- unsaturated bond on a Si atom bonded to three O atoms, close to the interface of SiO2 on Si0.75Ge0.25(110) strained to match Si, 4.3 Å into the amorphous SiO2 from interface 2, total charge 0, reaction: Si-F + H2O → Si-OH + HF: r²SCAN+rVV10 (remark: one path at one site in one model; not checked against measurements) initial-state energy relative to the isolated neutral passivated site and gas-phase H2O -0.07 eV, transition-state energy relative to the isolated neutral passivated site and gas-phase H2O 1.22 eV, final-state energy relative to the isolated neutral passivated site and gas-phase H2O 0.47 eV
- Si dangling bond with two Si and one O back bonds near the Si(001)/Al2O3 interface, 0.6 Å into the Si from interface 2, the lower (001) face of Si against Al2O3, total charge 0, reaction: Si-F + H2O → Si-OH + HF: HSE (remark: one path at one site in one model; an end point may not be fully relaxed; not checked against measurements) initial-state energy relative to the isolated neutral passivated site and gas-phase H2O -0.73 eV, transition-state energy relative to the isolated neutral passivated site and gas-phase H2O 1.24 eV